Computed values

When Cd<sub>Cu</sub> in CuCrO<sub>2</sub> (No. 63) (on 1 of 8 sublattice sites) is calculated with DFT-r2SCAN (remark: doubtful), the net spin magnetization integrated over the cell is 0.036 μ_B and the largest single-site spin moment (m<sub>max</sub>) is 2.656 μ_B. We ran optB86b-vdW on Ge<sub>N</sub> (6-fold site) in ZnHfN<sub>2</sub> (No. 156) (on 1 of 18 sublattice sites) and found that its net spin magnetization integrated over the cell is 0.998 μ_B and its largest single-site spin moment (m<sub>max</sub>) is 0.268 μ_B.